DFT results

| crystal | case | functional | remark | result |
|---|---|---|---|---|
| gas-phase dissociation GeH2(OMe)2 → GeH2(OMe) + OCH3 | - | PBE0-D3(BJ)//ωB97X-D3(BJ) | not checked against measurements | bond dissociation energy at 0 K 3.65 eV |
| amorphous SiO2 (4.1 OH/nm²) | etch step (*O)2SiF(OH) + HF(g) + HF(g) → (*O)SiF2(OH) + *OH + HF(g) (HF breaking the Si-O back bond, with a second HF as the proton's relay), at a site where one Si atom starts bonded to F at 1.59, O at 1.59, O at 1.61, O at 1.63 Å, 1.45 nm² cell | rev-vdW-DF2//r2SCAN+rVV10 | r2SCAN+rVV10 missed its lab check on barriers; a better way to the gas may need less; one patch of a glass that a learned potential made; one site of one small amorphous model; the reference surface relaxed to a lower form; the surface is metastable, as it has a lower form | overall barrier (largest rise from any state to a later one, desorption included) 0.87 eV |
| the reaction SiClF3* → SiF3* + Cl* on Si-terminated CoSi2(111) | - | r2SCAN+rVV10//rev-vdW-DF2 | the same calculation in rev-vdW-DF2 missed its lab check | activation barrier from the adsorbed reactant 0.90 eV; energy of the transition state relative to the gas-phase reactant 0.60 eV |
| adlayer of N(CH3)2 on the Si-terminated (10-12) surface of NbSi2 | 1.53 nm² cell | optB88-vdW//rev-vdW-DF2 | not checked against measurements; the surface itself rearranges; a forced packing, past saturation; may be far too high, as forms that rebuild the surface were set aside | mean formation energy per adsorbate (7.8 per nm², against CH4(g), NH3(g) and H2(g)) 2.63 eV |
| hydroxylated monoclinic HfO2(-111), with 2.3 terminal OH, 2.3 bridging OH and 2.3 H2O per nm² | C atom (in C2H3O2; bonded to 3 H and C) of reacted acetic acid (split into C2H3O2 (on Hf) and H (on O)), coverage 0.76 per nm² | r2SCAN on r2SCAN+rVV10 geometries | other products may be lower | Bader charge of C (ground state) -0.02 e; Bader charge of C (with the core hole, counting its charge) -1.12 e; adsorbate's gain of Bader electrons with the core hole (which overstates the charge transfer) 0.13 |
| the gas-phase dissociation C4F10 → n-C4F9 + F | parent molecule: decafluorobutane | ωB97M-V//ωB97X-D3(BJ) | not checked against measurements | bond dissociation energy at 0 K 5.31 eV |
| non-crystalline Hf2Si2O5N2 | reaction Si-N + NH3 → Si-NH2 + H-N of one molecule with one Si-N bond, at one 1.69 Å bond picked as typical, with the attacked Si bonded to 2 O and 2 N, and the leaving N to 3 Si at angles of 120° and 151° to the bond | r2SCAN+rVV10 | barely checked against measurements; a learned potential made the glass; other bonds change too; probably about 0.2 eV too low, to judge by coupled cluster on molecules; the search is unsure in glasses with a metal; includes the molecule's move from another atom, where it may react more easily; the attacked bond doesn't fully break | activation barrier (from the molecule's lowest state beside the bond) 3.84 eV |
| amorphous Ga-Zn oxide (Ga:Zn = 5:1) | Ga atom (bonded to 4 O; 2.79 Å from the defect) at interstitial H (charge +1; as a hydroxyl; nearest metals Ga at 2.3 Å, Ga at 2.4 Å, Zn at 2.4 Å, Ga at 2.7 Å and Ga at 2.8 Å) | LAK on r2SCAN geometries | such values missed their lab check; a learned potential made the glass; the sign means little, as η is near 1 | quadrupole coupling C_Q of ⁷¹Ga -19.6 MHz |